DFT results

HfOs (Pm-3m) by r2SCAN meta-GGA => imaginary dielectric function ε$_{2}$ (interband only) at 0.5 eV 1.4, imaginary dielectric function ε$_{2}$ (interband only) at 0.75 eV 2.1, imaginary dielectric function ε$_{2}$ (interband only) at 1 eV 13, imaginary dielectric function ε$_{2}$ (interband only) at 1.25 eV 16, imaginary dielectric function ε$_{2}$ (interband only) at 1.5 eV 15, imaginary dielectric function ε$_{2}$ (interband only) at 2 eV 17
ordered La$_{3}$SbTe$_{1.5}$Se$_{0.5}$ (C2/m, monoclinic) by r²SCAN+rVV10 => plasma energy ħω_p 2.96 eV, v$_{F}$,rms 4.93 ×10⁵ m/s, interconnect figure of merit ρλ 29.0 ×10⁻¹⁶ Ω m², minimum plasma frequency 2.79 eV, maximum plasma energy ħω_p 3.19 eV, resistivity–mean free path product along the best axis 25.4 ×10⁻¹⁶ Ω m²